First-principles data

[DFT (r2SCAN)] amorphous InGaZnO4 (cooled at 270 K/ps), In atom (bonded to 4 O; 3.57 Å from the defect) at an O vacancy (charge +2; the missing O was bonded to 2 In, 1 Ga and 1 Zn; nearest metals In at 2.3 Å, Zn at 2.5 Å, In at 3.0 Å, Ga at 3.3 Å and Ga at 3.4 Å) (remark: such values missed their lab check, which had only other elements; a learned potential made the glass; includes a lasting rearrangement of the glass): indium-115 quadrupolar coupling C_Q = -127 MHz, quadrupolar asymmetry parameter ηQ = 0.88
[r2SCAN+rVV10] bare Cu(111), reaction HfCl4 → HfCl3* + Cl* at a full inhibitor layer of butyl(dimethylamino)dimethylsilane (bound by SiMe2(nBu)(NMe2) → SiC8H20N* + ½ H2; 1.3 per nm²), 1.48 nm² cell: partial charge of the reacting Cu atom at the transition state from Bader analysis = 0.14 e, partial charge of the reacting Hf atom at the transition state from Bader analysis = 2.18 e, partial charge of the reacting Cl atom at the transition state from Bader analysis = -0.60 e